TaSe in P2₁/m, #11 | r²SCAN+rVV10 | calculated band gap 0.00 eV
Ti₃MnC₄ in Pm-3m, #221 | r²SCAN | volume 9.9 A^3/atom